Calculated properties

Within hybrid DFT (HSE06), As_Si at a Si dangling bond with two Si and one O back-bonds near the Si(001)/HfO2 interface (0.5 Å beneath the top (001) surface of Si in contact with HfO2, interface 1) (remark: one site in one model) is found to have a M_tot (spin) for charge state -2 of 0.00 μ_B, a shortest bond length of the As atom, to Si, charge state -2 of 2.310 Å and a q_IAO(As), charge state -2 of -0.47 e.
the reactant complex of the gas-phase abstraction Pt(CH3)3Cp + NH2 → Pt(CH2)(CH3)2Cp + NH3 (multiplicity = 2) was studied in PBE0-D3(BJ)//ωB97X-D3(BJ) (remark: not checked against measurements), where its ΔH(298 K) relative to separated reactants equals -8.6 kJ/mol.
The C–Sc complex (C_i–Sc_Si) in 4H-SiC (k configuration on the Si sublattice, M(q = +1) = 0 μ_B, M(q = 0) = 1 μ_B) was studied in DFT (r2SCAN), where its mass-weighted displacement ΔQ between charge states +1 and 0 equals 1.76 amu^½ Å and its largest atomic displacement between the +1 and 0 charge states equals 0.21 Å.
Re diffusion along the coincidence interface of Mo(110) with β-Si3N4(0001) (matched at 15:2 surface cells, rotated by 19.5°, Si3N4 strained by 3.6% and 1.5%) was studied in DFT (r2SCAN) (remark: this method missed its lab check; an idealized interface), where its activation energy Q for diffusion parallel to [-111], incl. any defect formation equals 4.11 eV, its activation energy Q for diffusion parallel to [1-12], incl. any defect formation equals 4.11 eV, its minimum activation energy over directions, referenced to bulk diffusion equals -0.47 eV and its activation enthalpy of s·δ·Dgb relative to volume diffusion, lowest-energy direction equals -0.91 eV.
Within r²SCAN molecular dynamics, the recoil ejection of SiF from the surface of F-Si(100)(2×1) with one Si-F bond on each dimer atom (kick 50° from the outward normal at a random open azimuth to the group SiF as a whole, which has 3 Si-Si bonds to the surface and whose Si lies 1.51 Å below the highest atom, 1.18 nm² cell at 0 K, one trajectory after a recoil of 7.925 eV, the departing fragment being the kicked atoms with any ligands that hung on them, less any that have broken away) (remark: may be off, as the trajectory didn't conserve energy well) is found to have a kinetic energy associated with the fragment's normal velocity at 15.67 fs of 2.60 eV, a kinetic energy associated with the fragment's normal velocity at 31.3 fs of 1.46 eV, a kinetic energy associated with the fragment's normal velocity at 60.36 fs of 0.57 eV, a kinetic energy associated with the fragment's normal velocity at 96.18 fs of 0.33 eV, a kinetic energy associated with the fragment's normal velocity at 148.48 fs of 0.16 eV and a kinetic energy associated with the fragment's normal velocity at 194.25 fs of 0.63 eV.
the reaction Cu(hfac)2(g) + [AlCl3]2(g) + 21/2 H2(g) → CuAl(s) + Al(hfac)Cl2(g) + CH3CCH(g) + C2H4(g) + 4 HCl(g) + 2 H2O(g) + 6 HF(g) (hfac: hexafluoroacetylacetonate) was studied in RPBE//rev-vdW-DF2 (remark: this method missed its lab check, putting depositions too far uphill), where its reaction energy (electronic) equals -2.28 eV, its ΔG at 200 °C with each gas at 1 bar equals -4.13 eV, its ΔG at 300 °C with each gas at 1 bar equals -4.74 eV and its ΔG at 400 °C with each gas at 1 bar equals -5.32 eV.
The etch step O3(g) → O (on 1 Se) + O2 (near the surface, with no covalent bond to it) (O3 breaking its O-O bond) on monolayer WSe2 (1.51 nm² cell) was studied in transition-state theory on rev-vdW-DF2//r²SCAN+rVV10 (remark: not checked against measurements; a spin crossing wasn't calculated), where its lg(r/s⁻¹) per free surface site at 25 °C, starting from the gas at a pressure of 1 Torr equals -3.6, its lg(r/s⁻¹) per free surface site at 250 °C, starting from the gas at a pressure of 1 Torr equals -0.7, its lg(r/s⁻¹) per free surface site at 600 °C, starting from the gas at a pressure of 1 Torr equals 1.0, its log10 of the surface reaction rate constant in s⁻¹ at 25 °C, from the adsorbed state equals 2.0, its log10 of the surface reaction rate constant in s⁻¹ at 250 °C, from the adsorbed state equals 6.7 and its log10 of the surface reaction rate constant in s⁻¹ at 600 °C, from the adsorbed state equals 9.2.
The vacancy–La complex (V_O–La_Zr) in baddeleyite (ZrO2) (charge 0, spin 1/2, on the O site with 3 Zr at a mean 2.09 Å, about C1 symmetry, nucleus: O with 3 Zr at 2.09 to 2.16 Å and 1 La at 3.13 Å, 4.63 Å from the atom with the most spin) was studied in r²SCAN on HSE06 geometries (remark: in a test radical the isotropic part was over 25% off the all-electron value), where its isotropic part of the ¹⁷O hyperfine tensor equals -7.08 MHz and its electron–nuclear dipolar coupling constant T for ¹⁷O (A∥ = A_iso + 2T) equals -2.24 MHz.